Computed values

At the DFT-r2SCAN level, S 2p core-level photoemission in Pd3S in Cmcm (reference: 2H-TaS2, in space group 194) shows a binding energy relative to the Fermi level of 162.84 eV, a BE shift of 2.03 eV, an initial-state term of the binding energy shift ΔEB of 2.32 eV and a final-state part of the XPS binding energy shift of -0.29 eV.

At the DFT-r2SCAN level, B 1s core-level photoemission in GdRh2B2C in I4/mmm (reference: ZrB2, in space group 191) shows a binding energy relative to the Fermi level of 187.46 eV, a BE shift of -0.44 eV, an initial-state term of the binding energy shift ΔEB of -0.46 eV and a final-state part of the XPS binding energy shift of 0.02 eV.

According to DFT-HSE06, Ca 2p3/2 core-level photoemission in Ca6In2O in Fm-3m has a binding energy relative to the Fermi level of 345.14 eV.

At the DFT-r2SCAN level, the B 1s core level of ZrRh3B in Pm-3m (reference: ZrB2, in space group 191) shows a binding energy relative to the Fermi level of 188.21 eV, a BE shift of 0.31 eV, an initial-state term of the binding energy shift ΔEB of 0.55 eV and a final-state part of the XPS binding energy shift of -0.24 eV.

At the DFT-r2SCAN level, the Rh 3d core level of YRh3C in Pm-3m (reference: rhodium, in space group 225) shows a binding energy relative to the Fermi level of 307.28 eV, a BE shift of 0.08 eV, an initial-state term of the binding energy shift ΔEB of -0.22 eV and a final-state part of the XPS binding energy shift of 0.30 eV.

According to DFT-r2SCAN, Fe 2p core-level photoemission in D03 Fe3Al (reference: LaFePO, in space group 129) has a binding energy relative to the Fermi level of 707.06 eV, a BE shift of 0.26 eV, an initial-state term of the binding energy shift ΔEB of 0.25 eV and a final-state part of the XPS binding energy shift of 0.01 eV.

According to DFT-r2SCAN, Nb 3d core-level photoemission in NbAu2 in P6/mmm (reference: niobium, in space group 229) has a binding energy relative to the Fermi level of 203.76 eV, a BE shift of 1.46 eV, an initial-state term of the binding energy shift ΔEB of 1.74 eV and a final-state part of the XPS binding energy shift of -0.28 eV.

According to DFT-r2SCAN, the Al 2p core level of SrAl2 in Imma (reference: aluminium, in space group 225) has a binding energy relative to the Fermi level of 72.33 eV, a BE shift of -0.37 eV, an initial-state term of the binding energy shift ΔEB of -0.40 eV and a final-state part of the XPS binding energy shift of 0.03 eV.